Simulation summary

1. reaction Rh(hfac)(CO)2(g) + 11/2 H2(g) → Rh(s) + CF3CHO(g) + 3 CO(g) + 2 CH4(g) + 3 HF(g), hfac: hexafluoroacetylacetonate: rev-vdW-DF2 (remark: this method missed its lab check, putting depositions too far uphill) electronic energy of reaction -1.04 eV, free energy of reaction, ΔG$_{r}$, at 200 °C and a partial pressure of 1 bar for each gas -2.96 eV, free energy of reaction, ΔG$_{r}$, at 300 °C and a partial pressure of 1 bar for each gas -3.47 eV, free energy of reaction, ΔG$_{r}$, at 400 °C and a partial pressure of 1 bar for each gas -3.96 eV